Simulation summary

With DFT (LDA), we obtain for an antiparallel bilayer of Bi2SeTe2 in AbCaB BaCbA stacking (stacking listed bottom to top, anions in uppercase) (remark: not checked against measurements) an energy relative to AbCaB CbAcB stacking of 147.57 meV per unit cell and an interlayer separation measured between the facing planes of atoms of 3.770 Å.